1. Ge(001)-(2×1) with no spectator adsorbates around the reaction site, reaction SiH2* → SiH* + H* (decomposition of an adsorbed fragment; the group's H moves to a surface Ge atom that is two bonds from its site) bridging the two atoms of one dimer (Ge and Ge), 2.56 nm² simulation cell: r2SCAN+rVV10 TS distance between the H and Ge atoms that become bonded 1.73 angstrom, transition-state interatomic distance of the Si–H bond broken in the reaction 2.11 angstrom, lower bound on ν_imag at the transition state 819 cm-1
2. OH-terminated amorphous SiO₂ (4.1 OH nm⁻²), reaction O-H* + Ge2H6 → O-GeH3* + GeH4, 1.45 nm² periodic slab model: r2SCAN+rVV10 (remark: one patch of a glass that a learned potential made; the slab has a lower form) H–Ge separation at the saddle point for the bond that forms 2.15 angstrom, Ge–O separation at the saddle point for the bond that forms 2.05 angstrom, O–H separation at the saddle point for the bond that breaks 1.04 angstrom, transition-state distance of the cleaved Ge-Ge bond 2.93 angstrom, TS imaginary frequency (lower bound) 260 cm-1
3. otherwise bare Si(001)-2×1 with a single-atomic-layer Ge termination, reaction SiH2* → SiH* + H* (decomposition of an adsorbed fragment; the group's H moves to a surface Ge atom that is two bonds from its site) bridging the two atoms of one dimer (Ge and Ge), 2.36 nm² simulation cell: r2SCAN+rVV10 TS distance between the H and Ge atoms that become bonded 1.69 angstrom, transition-state interatomic distance of the Si–H bond broken in the reaction 2.10 angstrom, lower bound on ν_imag at the transition state 739 cm-1